ilmenite ZnSnO$_3$ | DFT-PBEsol | volume: 11.5 Å³/atom